With PET-MAD, in a cluster expansion on structures that the potential relaxed and DFT didn't, we obtain for monoclinic BaCaTaN3 in Cc (pair: Ba Ca) an ordering energy ΔE_ord (CE trained on ML potential energies) of 26 meV/atom.